DFT results

Within HSE06-D3(BJ)//r²SCAN+rVV10, the reaction La(C2H5)* + Cl* + C2H6(g) → La(C2H5)2* + HCl(g) at a top La atom (originally bonded to 8 Cl) on LaCl3(10-10) (1.96 nm² cell) (remark: not checked against measurements) is found to have an energy of reaction for ligand uptake of 2.95 eV. Within HSE06-D3(BJ)//r²SCAN+rVV10, the reaction Al(OiPr)2* + F* + iPrOH(g) → Al(OiPr)3* + HF(g) at a top Al atom (originally bonded to 6 F) on α-AlF3(01-12) at its sixfold site (1.92 nm² cell) (remark: not checked against measurements; a state may be metastable) is found to have an energy of reaction for ligand uptake of 1.23 eV. The reaction Hf* + F* + Sn(acac)2(g) → Hf(acac)* + SnF(acac)(g) at a top Hf atom (originally bonded to 6 F; already out on the surface, 6.3 Å from its lattice site) on fluorinated m-HfO2(-111) with 18.3 F/nm² (reconstructed surface, 1.31 nm² cell) was studied in ωB97M-V//r²SCAN+rVV10 (remark: not checked against measurements; the surface has many rebuilt forms, and lower ones may exist; the surface is metastable, as it has a lower form), where its energy of reaction for ligand uptake equals -1.23 eV. The reaction GaBr* + F* + HBr(g) → GaBr2* + HF(g) at a top Ga atom (originally bonded to 3 N and 3 F) on 3/4-ML F-covered GaN(0001) (ML = one F per top Ga) (simulation cell with a 1.40 nm² cross-section parallel to the surface) was studied in rev-vdW-DF2//r²SCAN+rVV10 (remark: not checked against measurements; a state may be metastable; the polar slab has an unscreened field), where its energy of reaction for ligand uptake equals -0.57 eV. Within HSE06-D3(BJ)//r²SCAN+rVV10, the reaction Mg(SCH3)* + F* + CH3SH(g) → Mg(SCH3)2* + HF(g) at a top Mg atom (originally bonded to 5 F) on (110) MgF2 surface (simulation cell with a 1.58 nm² cross-section parallel to the surface) (remark: not checked against measurements; a state may be metastable) is found to have an energy of reaction for ligand uptake of 1.19 eV. Within RPBE//r²SCAN+rVV10, the reaction Zn(OH)* + Cl* + H2O(g) → Zn(OH)2* + HCl(g) at a top Zn atom (originally bonded to 4 Cl) on δ-ZnCl2(100) (1.82 nm² cell) (remark: not checked against measurements; a state may be metastable) is found to have an energy of reaction for ligand uptake of 0.38 eV. The reaction Al* + F* + HCl(g) → AlCl* + HF(g) at a top Al atom (originally bonded to 3 F and 3 O) on fluorinated α-phase Al2O3(0001) with 10.2 F per square nanometre (reconstructed surface, 1.37 nm² cell) was studied in HSE06-D3(BJ)//r²SCAN+rVV10 (remark: not checked against measurements; the surface has many rebuilt forms, and lower ones may exist), where its energy of reaction for ligand uptake equals -0.14 eV. Within rev-vdW-DF2//r²SCAN+rVV10, the reaction Ti* + F* + SiI4(g) → TiI* + SiFI3(g) at a top Ti atom (originally bonded to 4 O and 2 F) on fluorinated anatase TiO2(101), with 10.3 F per nm² (simulation cell with a 1.16 nm² cross-section parallel to the surface) (remark: not checked against measurements) is found to have an energy of reaction for ligand uptake of -0.33 eV.